[r²SCAN] Zr2GeSiTe2 (P-4m2, tetragonal): volume = 23.5 Å³ per atom
[r²SCAN] Ta15SnGeC14 (P21/m, monoclinic): formation energy = -0.61 eV per atom
[r²SCAN+rVV10] Li-Cd-Ga compound Li4Cd3Ga (P-4m2, tetragonal): volume = 17.2 Å³ per atom
[rev-vdW-DF2] AsF5 (P63/mmc): net magnetic moment = 0.00 μB per atom